Simulation summary

The (11-20) surface of Zr3VIn2C2 (space group P3m1) (6.5 Å film) was studied in HSE06, where its computed Eg equals 0.00 eV.